Computed values

SevenNet-l3i5+D3(BJ) (machine-learned potential) gives MgZn2O3 in Cmc21 (Cmc21 order with 56% unlike pairs) a ΔE relative to the Cmc21 ordered structure (33% unlike pairs) of -1.764 meV per atom.